Computed values

We ran PBEsol on rhombohedral RbLaO₂ (space group R3̄m) (at the lattice parameters of KLaO₂) and found that its mean distance to the nearest neighbour is 2.536 Å and its mean distance from the Rb site to its 6 nearest neighbours is 2.879 Å.

We ran HSE06 on rhombohedral Al₅P₃AsSb (space group R3m) (at the lattice parameters of Ga₅P₃AsSb) and found that its calculated smallest direct gap is 1.470 eV.